| Formula | Theory | Remark | Pair binding energy (energy released on pairing) for neutral defects [eV] |
|---|---|---|---|
| free-standing 2H-WSe2 monolayer containing Te_Se next to V_Se in the opposite Se sublayer | r2SCAN+rVV10 | not checked against measurements | -0.08 |
| vanadium on Mo's site beside O on Se's site in free-standing monolayer 2H-MoSe2 | rev-vdW-DF2 | not checked against measurements | 0.17 |
| a vacancy of Pt beside an adatom of H in free-standing monolayer 1T-PtSe2 | hybrid DFT (HSE06) | depends on the cell's size; the same atoms are lower as another defect; not checked against measurements | 1.12 |
| Ru on Mo's site beside an adatom of H in free-standing monolayer 2H-MoS2 | rev-vdW-DF2 | not checked against measurements | 1.34 |